DFT results

crystal	symmetry	case	theory	electron affinity [eV]
RbScS2 (11-20)	#166	thickness t = 7.6 Å	WC	2.1
AgCdInSe3 (010)	#8	thickness t = 4.3 Å	PBEsol	4.0